Simulation summary

We ran r2SCAN+U on YMnAlO5 (Pbam) and found that its net magnetic moment μ is 0.0 μ_B/atom.